## sapphire (Al2O3), substitutional Fe impurity at the Al site, charge +2, 3 unpaired electrons, no free-carrier scattering, averaged over directions
r2SCAN + T-matrix and Boltzmann transport results
remark: this method missed its lab check on dopants that give free carriers; the defect's scattering is probably a little low; leaves out scattering by the defect's spin or reorientation
κph (T = 300 K, n_def = 1 × 10¹⁷ cm⁻³): 39.5 W/m-K
κ_lat(300 K) at a defect concentration of 1×10¹⁸ cm⁻³: 39.4 W/m-K
lattice thermal conductivity κl (300 K, 1e19 defects/cm³): 38.7 W/m-K
phonon thermal conductivity at 300 K and a defect density of 1 × 10²⁰ cm⁻³: 33.7 W/m-K
lattice thermal conductivity κL (300 K, 1e21 defects/cm³): 20.5 W/m-K

## SnH3I⁻(g) → SnH3⁻(g) + I(g)
ωB97M-V//ωB97X-D3(BJ) results
remark: not checked against measurements
dissociation energy at 0 K: 1.75 eV

## amorphous phase of In-Ga-Zn-O with 3:1:2 cation stoichiometry, O atom (bonded to 1 In, 1 Ga and 2 Zn; to 2 In and 2 Zn without the defect; 3.64 Å from the defect) at an O vacancy holding two H (charge 0; as two H on metals; the missing O was bonded to 2 In and 1 Ga; nearest metals In at 1.8 Å, Ga at 2.1 Å, In at 2.4 Å, Ga at 3.1 Å and Zn at 3.4 Å)
r2SCAN results
remark: not checked against measurements; a learned potential made the glass; includes a lasting rearrangement of the glass; with the core hole its sign may differ
initial-state contribution to the O 1s binding energy shift from the average over O atoms in the defect-free film: 0.18 eV
initial-state contribution to the O 1s binding energy shift, referenced to the same atom with no defect present: 0.11 eV

## RuCl2(CO)2 + NH3 → RuH(NH2)Cl2(CO)2 (gas phase, oxidative addition)
transition-state theory with Eckart tunneling on ωB97M-V//ωB97X-D3(BJ) results
remark: this method missed its lab check on rates; may be far slower at low pressure; the pair may be trapped as a complex
log10 k at 100 °C (high-pressure limit, k in cm³ molecule⁻¹ s⁻¹): -25.3
log10 k at 200 °C (high-pressure limit, k in cm³ molecule⁻¹ s⁻¹): -22.8
log10 k at 300 °C (high-pressure limit, k in cm³ molecule⁻¹ s⁻¹): -21.2
log10 k at 400 °C (high-pressure limit, k in cm³ molecule⁻¹ s⁻¹): -20.0

## otherwise H-covered Si(001)-2×1, with one P atom just under the site, reaction SiH2Cl2(g) → SiH2Cl* + Cl* (dissociative adsorption) at the two atoms of one dimer (bare Si and bare Si), 2.36 nm² cell
transition-state theory on RPBE//r2SCAN+rVV10 results
remark: r2SCAN+rVV10 missed its lab check on barriers; a lower path may exist
log₁₀ of the rate of crossing the barrier from the gas, per free site, in s⁻¹, at p = 1 Torr and T = 400 °C: -4.1
log₁₀ of the rate of crossing the barrier from the gas, per free site, in s⁻¹, at p = 1 Torr and T = 600 °C: -2.8
log₁₀ of the rate of crossing the barrier from the gas, per free site, in s⁻¹, at p = 1 Torr and T = 800 °C: -2.0
log₁₀ of the rate of crossing the barrier from the gas, per free site, in s⁻¹, at p = 1 Torr and T = 1000 °C: -1.3

## In-substituted wurtzite AlN (8.33% cation-site substitution), stress-free, one quasi-random Al44In4N48 cell, single domain
LDA results
remark: not checked against measurements
piezoelectric tensor element e33: 1.55 C/m2
piezoelectric tensor element e31: -0.65 C/m2
piezoelectric tensor element e15: -0.38 C/m2
effective thin-film piezoelectric coefficient e31,f: -1.13 C/m2

## Si, diffusion of the N_Si-V_Si complex, path: the lowest for long-range travel, charge -1
PBEsol results
migration barrier: 2.54 eV

## amorphous gallium-zinc oxide (1:1 Ga:Zn), O atom (bonded to 2 Ga and 1 Zn; to 1 Ga and 2 Zn without the defect; 2.02 Å from the defect) at an O vacancy holding one H (charge +1; as H on metal; the missing O was bonded to 2 Ga and 1 Zn; nearest metals Zn at 1.9 Å, Ga at 2.1 Å, Ga at 2.2 Å, Ga at 3.2 Å and Zn at 3.2 Å)
r2SCAN results
remark: not checked against measurements; a learned potential made the glass; without the cell's charged background, about 0.2 eV higher per unit of positive charge; with the core hole its sign may differ
initial-state contribution to the O 1s binding energy shift from the average over O atoms in the defect-free film: -0.06 eV
initial-state contribution to the O 1s binding energy shift, referenced to the same atom with no defect present: 0.72 eV

## the gas-phase reaction GaMe2(iBu) → GaMe2 + iBu
r2SCAN-D4//PBE0-D3(BJ) results
remark: not checked against measurements
reaction enthalpy for bond cleavage at 298 K: 276.2 kJ/mol

## GaN, substitutional Mn impurity at the Ga site, net spin 3 μB at charge +1 and 4 μB at charge 0
DD-r2SCAN results
(+1/0) donor level above the valence band: 1.03 eV
(+1/0) donor level below the conduction band: 2.66 eV

## gas-phase reaction Zr(OiPr)4 + NH3 → Zr(NH2)(OiPr)3 + iPrOH
ωB97M(2)//PBE0-D3(BJ) results
remark: not checked against measurements; the saddle lies below the separated products; the barrier from the reactants' complex may be much higher
apparent enthalpy barrier of the single step at 298 K, relative to infinitely separated reactants: 40.9 kJ/mol

## Mo (Im-3m, no. 229), lattice vacancy
RPBE + defect scattering theory results
residual resistivity increase per at.% of defects, dilute limit: 5.63 μΩ cm per at.%

## reaction TiH(N(CH3)2)2Cl* + H* → Ti(N(CH3)2)2Cl* + H2* on Al-terminated γ-TiAl(110)
optB88-vdW//rev-vdW-DF2 results
remark: the same calculation in rev-vdW-DF2 missed its lab check; the saddle is only one stage's, and another may be higher; DFT didn't follow the whole path
activation energy relative to the separately adsorbed reactants: 1.37 eV

## monoclinic (P21/c) HfO2 with Ba on 3.12% of the cation sites and compensating vacancies on 1.56% of the O sites, clamped to the polar phase's (001) plane at +3% biaxial strain, in its own lowest orientation, one quasi-random Hf31BaO63 cell
PBEsol results
remark: not checked against measurements
ΔE relative to the polar Pca2_1 film: -102.6 meV per formula unit

## bare NiSi(010), in the setting Pnma, whose b is the shortest axis, N atom (bonded to O, and to Si and Ni of the surface) of intact adsorbed NO, coverage 0.89 per nm²
PBEsol ΔSCF on r2SCAN+rVV10 geometries results
remark: its lab check passed, but had no case like this; the thin slab distorts; the surface is metastable, as it has a lower form; at best metastable, as a reacted form is lower
binding energy of the N 1s photoemission line (zero at the Fermi level, calibrated using one measured line): 398.19 eV

## reaction [Ga(NH3)2(H2O)4]³⁺ + NH3 ⇌ [Ga(NH3)3(H2O)3]³⁺ + H2O in aqueous solution
ωB97M-V/SMD//B3LYP-D4 with no outer waters results
remark: this method missed its lab check; the method's mean absolute error on like measurements is 8.1 log units
binding constant expressed as log10 K at 25 °C: 6.1
ΔG°_rxn(25 °C): -34.6 kJ/mol

## reaction [Pt(H2O)4]²⁺ + C3H3N2⁻ ⇌ [Pt(C3H4N2)(OH)(H2O)2]⁺ + H2O in aqueous solution, ligand, in any protonation state: pyrazole
DLPNO-CCSD(T)/CBS//B3LYP-D4 plus ωB97M-V/SMD solvation with no outer waters results
remark: the same calculation in ωB97M-V/SMD missed its lab check; the method's mean absolute error on like measurements is 9.5 log units
binding constant expressed as log10 K at 25 °C: 35.0

## dissociative ionization of gaseous TeO2F2 into TeO2F + F⁺ + 2 e⁻ by electron impact
B2GP-PLYP-D3(BJ)//ωB97X-D3(BJ) results
remark: not checked against measurements
thermochemical threshold Eth(0 K): 20.82 eV

## gaseous ZrF4, name: zirconium tetrafluoride
B2GP-PLYP-D3(BJ)//ωB97X-D3(BJ) results
remark: not checked against measurements
adiabatic IE: 14.03 eV
adiabatic electron affinity (AEA): 0.55 eV
anion VDE: 1.83 eV

## Ru(0001) slab with an ordered (2×2) overlayer of O adatoms in threefold hcp positions (¼ monolayer), O atom (in CO; bonded to C) of reacted W(CO)6 (split into C5O5W (on Ru) and CO (on Ru)), coverage 0.99 per nm²
PBEsol ΔSCF on r2SCAN+rVV10 geometries results
remark: its lab check passed, but had no case like this; other products may be lower
binding energy of the O 1s photoemission line (zero at the Fermi level, calibrated using one measured line): 531.72 eV

## As2Se3 (C2/m, no. 12), substitutional Sn impurity at the As site, on the 4i site with 6 Se neighbours at a mean 2.68 Å
DD-RSH-CAM results
shortest Sn–Se separation, defect charge +1: 2.64 Å
Sn displacement from the ideal lattice site, charge state +1: 0.04 Å
shortest Sn–Se separation, defect charge -1: 2.82 Å
Sn displacement from the ideal lattice site, charge state -1: 0.12 Å

## a free-standing (0001) film of 4 cation layers cut from hexagonal (P-3m1) La2O3, indexed on a 3.9 × 3.9 × 6.1 Å cell, bare
r2SCAN+rVV10 results
remark: not checked against measurements
mean bond distance from surface O to its 3 nearest-neighbor cations: 2.35 Å
average Bader charge on surface O atoms bonded to 3 cations: -1.37 e

## reaction Ti(C6H6)2* → Ti(cyclo[CCHCHCHCHCH])(C6H6)* + H* on Si-terminated C54-TiSi2(111)
harmonic transition-state theory on RPBE//rev-vdW-DF2 results
remark: the reactant is unbound in this method, so this means little
log10 of the rate constant of the forward reaction in s⁻¹ at 200 °C: 5.9
log10 of the rate constant of the forward reaction in s⁻¹ at 300 °C: 7.1
log10 of the rate constant of the forward reaction in s⁻¹ at 400 °C: 7.9

## the gas-phase dissociative ionization e⁻ + BF(NH3) → B(NH3) + F⁺ + 2 e⁻
ωB97M-V//ωB97X-D3(BJ) results
remark: not checked against measurements
thermochemical threshold Eth(0 K): 24.82 eV